Simulation summary

crystal  space group  method  calculated band gap [eV]  measured
Zr3Rh4Cu  #47  r2SCAN meta-GGA  0.00  -
MgFeO3  #148  r²SCAN+U  0.66  -
Fr3PdH5  P4/mbm  HSE06 hybrid DFT  2.84  -
MnV(PO4)2(OH)2  P-1  HSE06 hybrid DFT  2.75  -
BiPdSe  P213  HSE06 hybrid DFT  0.00  band gap = 0 eV (a metal, no gap)
K4Ac3NpS8  #166  HSE06 hybrid DFT  2.26  -
Li4TiIrO6  #5  HSE06 hybrid DFT  1.47  -
Cs3SbBr6  #84  HSE06 hybrid DFT  3.57  -